Calculated properties

* monoclinic ZrO<sub>2</sub> [P2<sub>1</sub>/c, no. 14], Sc on the Zr site, net spin 2 μB at charge +1 and 1 μB at charge 0, in a metastable form at charge 0: DFT-HSE06 (remark: the same atoms are lower as another defect; such values missed their lab check) effective mode energy in charge state +1, one-dimensional +1/0 configuration coordinate 31 meV, reorganisation energy λ for q = 0, starting at the q = +1 equilibrium geometry 1.15 eV, dimensionless Huang–Rhys coupling constant S for the defect relaxing in charge state 0 from its charge +1 geometry 28, effective mode energy in charge state 0, one-dimensional +1/0 configuration coordinate 35 meV, full width at half maximum of the emission band at 0 K for electron capture at charge +1 0.47 eV
* bixbyite In<sub>2</sub>O<sub>3</sub> [Ia-3, no. 206], H interstitial adjacent to an O self-interstitial, net spin 1 μB at charge +2 and 0 μB at charge +1, in a metastable form at charge +2: DFT-r2SCAN (remark: the pair isn't bound at some charges; one charge would lose its carrier to a band; such values missed their lab check) effective mode energy in charge state +2, one-dimensional +2/+1 configuration coordinate 22 meV, reorganisation energy λ for q = +1, starting at the q = +2 equilibrium geometry 1.09 eV, dimensionless Huang–Rhys coupling constant S for the defect relaxing in charge state +1 from its charge +2 geometry 27, effective mode energy in charge state +1, one-dimensional +2/+1 configuration coordinate 37 meV, full width at half maximum of the emission band at 0 K for electron capture at charge +2 0.50 eV